1. WSe2 (5 ML, AbA BcB AbA BaB AcA stacking), stacking order: bottom → top, anions: uppercase: optB86b-vdW (remark: not checked against measurements) interlayer spacing between layers 1 and 2 from the bottom (nearest atomic planes) 3.197 Å, interlayer spacing between layers 2 and 3 from the bottom (nearest atomic planes) 3.198 Å, interlayer spacing between layers 3 and 4 from the bottom (nearest atomic planes) 3.189 Å, interlayer spacing between layers 4 and 5 from the bottom (nearest atomic planes) 3.199 Å
2. 4-layer stack of BN in Ab Ba Ab Ba stacking, stacking order: bottom → top, anions: uppercase: rev-vdW-DF2 (remark: not checked against measurements) interlayer spacing between layers 1 and 2 from the bottom (nearest atomic planes) 3.284 Å, interlayer spacing between layers 2 and 3 from the bottom (nearest atomic planes) 3.272 Å, interlayer spacing between layers 3 and 4 from the bottom (nearest atomic planes) 3.284 Å
3. a 3-layer stack of WS2 in AbA CaC AbA stacking, sites lettered from the bottom, anions in capitals: optB86b-vdW (remark: not checked against measurements) interlayer spacing between layers 1 and 2 from the bottom (nearest atomic planes) 3.070 Å, interlayer spacing between layers 2 and 3 from the bottom (nearest atomic planes) 3.070 Å